HISS run on baddeleyite-type hafnium(IV) oxide, Se_O center, O sublattice position coordinated by 4 Hf atoms, mean separation 2.20 Å, total spin magnetization 1 μB (charge state +5), 0 μB (charge state +4) (remark: it has rearranged away from the named sites; one charge is never the lowest (negative U); an unsure charge correction; such values missed their lab check) finished: emission FWHM at 0 K for electron capture in charge state +5 = 0.51 eV
HSE06 run on β-trisilicon tetranitride, Ir_Si center, net spin moment: 2 μB for charge -1, 1 μB for charge -2 (remark: the spin is unsure; such values missed their lab check) finished: photoluminescence linewidth at 0 K for recombination of a valence-band hole with the defect in charge state -2 = 0.48 eV
HSE06 run on indium gallium zinc oxide (InGaZnO4) (P2/m, No. 10), Pt_Ga center, cation-ordered structure, total magnetic moment 1 μB for q = 0 and 0 μB for q = -1 (remark: such values missed their lab check) finished: photoluminescence linewidth at 0 K for recombination of a valence-band hole with the defect in charge state -1 = 0.46 eV
HISS run on 3C-SiC (F-43m), vacancy of Si, net spin 0 μB at charge 0 and 1 μB at charge -1, in a metastable form at charge -1 (remark: the spin is unsure; may be a broken-symmetry spin state; such values missed their lab check) finished: photoluminescence linewidth at 0 K for recombination of a valence-band hole with the defect in charge state -1 = 0.41 eV
DD-r2SCAN run on gallium mononitride (GaN), Os_Ga center, net spin moment: 0 μB for charge +1, 1 μB for charge 0 (remark: such values missed their lab check) finished: photoluminescence linewidth at 0 K for recombination of a valence-band hole with the defect in charge state 0 = 0.41 eV
HISS run on elemental silicon (Si), V_Si-Sn_Si complex, net spin moment: 1 μB for charge -1, 0 μB for charge -2 (remark: it has rearranged away from the named sites; such values missed their lab check) finished: emission FWHM at 0 K for electron capture in charge state -1 = 0.09 eV, photoluminescence linewidth at 0 K for recombination of a valence-band hole with the defect in charge state -2 = 0.09 eV
HSE06 run on zinc blende SiGe, Fe_i center, atomically ordered alloy, net magnetization 3 μB/cell (q = +1), 2 μB/cell (q = 0) (remark: such values missed their lab check) finished: emission FWHM at 0 K for electron capture in charge state +1 = 0.11 eV, photoluminescence linewidth at 0 K for recombination of a valence-band hole with the defect in charge state 0 = 0.12 eV
HISS run on aluminium nitride (AlN), V_Al center, net spin moment: 2 μB for charge +1, 3 μB for charge 0 (remark: may be a broken-symmetry spin state; such values missed their lab check) finished: emission FWHM at 0 K for electron capture in charge state +1 = 0.43 eV, photoluminescence linewidth at 0 K for recombination of a valence-band hole with the defect in charge state 0 = 0.58 eV